At the GGA-PBEsol level, Zr_Pt in Cr3Si-type Nb3Pt (1 in 8) shows an electronic density of states near the Fermi level (within about 0.4 eV) of 1.027 states/eV per atom. At the PET-MAD-S 1.6 (machine-learned potential) level, neutral V_Ga (site 1 of 4) in Ga2NP in Cm (32-atom cell, from the pure elements) shows an energy of formation of 2.7 eV.